First-principles data

Within r2SCAN shifted to the HSE06 gap, norsethite barium magnesium carbonate (#166) is found to have a direct optical absorption onset E_onset at 1 μm⁻¹ of 7.38 eV, a calculated absorption onset relative to the band gap of 1.34 eV, a direct optical absorption onset E_onset at 10 μm⁻¹ of 8.13 eV, an α at 589 nm (direct transitions only) of 0.00 per μm and a theoretical maximum power conversion efficiency of a 0.5 μm thick solar cell from direct absorption of 0.0 %.
orthorhombic elemental iodine was studied in r2SCAN+rVV10, where its average electron effective mass equals 1.60 m₀.
Mg2AgGa (P4/mmm) was studied in r²SCAN, where its mean atoms-in-molecules (AIM) basin volume for Mg equals 6.4 Å3, its mean atoms-in-molecules (AIM) basin volume for Ag equals 30.3 Å3 and its mean atoms-in-molecules (AIM) basin volume for Ga equals 30.1 Å3.
monoclinic Cl7FPu3 (#8) was studied in HSE, where its calculated band gap equals 0.1 eV.